Simulation summary

Compound & Space group & Case & Functional & Remark & lg D of the migrating defect in the [001] direction (c axis), D in cm² s⁻¹, 300 °C \\
\hline
Al2Ti & Cmmm & Al on Ti's site paired with one Ti vacancy, with the a axis shorter than b & PBEsol + transition-state theory with r²SCAN vibrations & the same calculation in r2SCAN missed its lab check on diffusion in compounds & -26.4 \\